First-principles data

- film of tetragonal CdSnAs2(100) on tetragonal CdZnTe2(001) [zincblende (100)], fit 3: r²SCAN+rVV10 with dielectric-dependent hybrid r²SCAN band edges (remark: not checked against measurements) valence band offset ΔEv (positive if lower in CdZnTe2) 0.57 eV, conduction band offset ΔEc (positive if lower in CdZnTe2) -1.05 eV